Compound, Space group, Case, Functional, Remark, Result
WSi2 (tungsten disilicide), "I4/mmm, No. 139", "Bi substitutional on W, rich limits from the elemental reference phases or the onset of spontaneous vacancy formation, neglecting secondary compound phases", DFT (r2SCAN), not checked against measurements; may not be converged with the cell's size, "Bi impurity formation energy in the W-rich limit, referenced to bulk Bi 8.49 eV; Bi impurity formation energy in the Si-rich limit, referenced to bulk Bi 7.56 eV"
Rh interstitial in a-Al3O3N, -, "q = +2 e, Fermi level in mid-gap, arithmetic mean over the global-minimum sites of the cells", r²SCAN+rVV10 on r²SCAN geometries, not checked against measurements; a learned potential made the glass, incorporation energy with respect to bulk Rh 3.62 eV; solution energy relative to a free Rh atom -2.17 eV
TaN (tantalum nitride), "P-6m2, No. 187", "S bound to the Ta vacancy, S coordination: 2 N, incl. E_f(V_Ta) vs. elemental Ta, S source: S2 gas", RPBE on rescaled r²SCAN geometries, not checked against measurements, E_sol (no ZPE) 5.43 eV; E_sol incl. r2SCAN ZPE 5.46 eV
CoSi2 (cobalt disilicide), "Fm-3m, No. 225", "Ar bound to the Co vacancy, 8-fold Si-coordinated Ar, E_f(V_Co) included, relative to Ar(g) and removed Co in its elemental phase", r²SCAN+rVV10 on rescaled r²SCAN geometries, not checked against measurements, E_sol (no ZPE) 7.91 eV; E_sol incl. r2SCAN ZPE 7.95 eV
Ta4N5, I4/m, "Zn on Ta's site, rich limits set by the pure elements or spontaneous vacancies, ignoring other compounds", PBEsol on r²SCAN geometries, not checked against measurements, "Zn impurity formation energy in the Ta-rich limit, referenced to bulk Zn 3.29 eV; Zn impurity formation energy in the N-rich limit, referenced to bulk Zn 0.46 eV"
ZrSi2, Cmcm, "Y on Zr's site, rich limits set by the pure elements or spontaneous vacancies, ignoring other compounds", DFT (r2SCAN), not checked against measurements, "Y impurity formation energy in the Zr-rich limit, referenced to bulk Y 0.05 eV; Y impurity formation energy in the Si-rich limit, referenced to bulk Y -1.53 eV"
RhAl (rhodium aluminide), "Pm-3m, No. 221", Ga substitutional on Rh, PBEsol on r²SCAN geometries, not checked against measurements, solution energy of Ga relative to bulk Ga and bulk Rh 3.13 eV
Al3Sc (scandium trialuminide), "Pm-3m, No. 221", K substitutional on Al, DFT (r2SCAN), not checked against measurements, solution energy of K relative to bulk K and bulk Al 4.33 eV
WC, P-6m2, "Y on W's site, rich limits set by the pure elements or spontaneous vacancies, ignoring other compounds", RPBE on r²SCAN geometries, not checked against measurements; may not be converged with the cell's size, "Y impurity formation energy in the W-rich limit, referenced to bulk Y 3.92 eV; Y impurity formation energy in the C-rich limit, referenced to bulk Y 3.51 eV"
RhSi (rhodium silicide), "Pnma, No. 62", "Sb substitutional on Rh, rich limits from the elemental reference phases or the onset of spontaneous vacancy formation, neglecting secondary compound phases", PBEsol on r²SCAN geometries, not checked against measurements, "Sb impurity formation energy in the Rh-rich limit, referenced to bulk Sb 4.09 eV; Sb impurity formation energy in the Si-rich limit, referenced to bulk Sb 2.32 eV"
ZrN, Fm-3m, "Os on Zr's site, rich limits set by the pure elements or spontaneous vacancies, ignoring other compounds", PBEsol on r²SCAN geometries, not checked against measurements, "Os impurity formation energy in the Zr-rich limit, referenced to bulk Os 5.66 eV; Os impurity formation energy in the N-rich limit, referenced to bulk Os 2.69 eV"
W2C (ditungsten carbide), "P-31m, No. 162", Sb interstitial, optB86b-vdW on r²SCAN geometries, "not checked against measurements; a lower, disordered structure isn't counted", E_sol(Sb) vs. bulk Sb 8.09 eV